DFT results

Task: estimate the DFT-PBEsol result for a (110) surface slab of Ir1 Mg1 Zn1 (~9 Å thick, outermost Mg replaced by Cd).
Answer: density of states within about 0.2 eV of the Fermi level 0.522 states/eV per atom

Task: estimate the r²SCAN+D4 result for a neutral chlorine-site vacancy (VCl) (site 1 of 2) in Cl6 Lu1 Na3 in R3 (30-atom supercell, elemental reference states).
Answer: defect formation energy 5.0 eV

Q: What does GAM give for Sc2LiAlGa in Pmc21 (remark: doubtful: it relaxed to a cell whose proportions differ from the given one's by over 8%)?
A: The density of states within about 0.4 eV of the Fermi level is 0.752 states/eV per atom and the energy of mixing from Sc2LiGa2 and Sc2LiAl2 in the P4/mbm structure is 2.517 meV/atom.

Q: What does DFT-HSE06 give for a (10-10)-oriented surface of Cd5 S2 Se4 Zn1 in P31m (film 18.9 angstroms in thickness)?
A: The electron affinity is 4.2 eV.

Task: estimate the DFT-PBEsol result for a gold atom occupying a copper lattice site (AuCu) in Co2 Cu3 Ti3 in P-62m (substituted fraction x = 1/9).
Answer: density of states within about 0.4 eV of the Fermi level 0.707 states/eV per atom

Q: What does DFT-HSE06 give for a (100)-oriented surface of La1 P2 Pd1 Rh1 in P4/nmm (film 4.2 angstroms in thickness)?
A: The calculated band gap is 0.0 eV.

In experiments on undoped Ag1 Ga1 Te2 (chalcopyrite, I-42d), the band gap is 1.32 eV (298 K, direct).
Task: estimate the DFT-HSE06 result for a sodium atom occupying a silver lattice site (NaAg) in Ag1 Ga1 Te2 in I-42d (substituted fraction x = 1/8).
Answer: calculated widest gap near the Fermi level 1.287 eV and calculated gap between filled and empty levels 1.287 eV

Q: What does DFT-PBEsol give for a (010)-oriented surface of La2 O6 Sc1 Ti1 in P2_1/c (film 11.3 angstroms in thickness)?
A: The surface energy is 1.1 J/m2.

Task: estimate the DFT-PBEsol result for In1 Sc1 Zr4 in Cmmm.
Answer: calculated band gap 0.0 eV

Task: estimate the WC result for a neutral N vacancy (3-fold site) in BSiPN4 in R3 (56-atom cell) (remark: doubtful).
Answer: calculated widest gap near the Fermi level 1.646 eV

Q: What does PET-OMat-S (machine-learned potential) give for a (11-20)-oriented surface of Co5 Ni1 Rh1 in R3m (film 3.8 angstroms in thickness)?
A: The surface energy is 2.4 J/m2.

Q: What does optB88-vdW give for Se substituting for Te (6-fold site) in Nb3Te4 in P63/m (1 in 16) (remark: doubtful: it includes the strain energy of another functional's geometry)?
A: The substitution energy is -0.6 eV.

Task: estimate the DFT-PBEsol result for Co4 Mg6 Sc3 Y1 in Cm.
Answer: energy of formation -0.2 eV/atom

Task: estimate the DFT-HSE06 result for a (110)-oriented surface of As2 B1 Cs3 in C2/c (film 13.5 angstroms in thickness).
Answer: surface energy 0.2 J/m2

Task: estimate the DFT-PBEsol result for a neutral strontium-site vacancy (VSr) in Pd4 Si2 Sr1 in P4_2/mnm (28-atom supercell, elemental reference states).
Answer: defect formation energy 2.8 eV

Q: What does DFT-HSE06 give for the (001) surface of Mg5Ga2 in C2/c (11.3 Å film)?
A: The work function is 3.9 eV.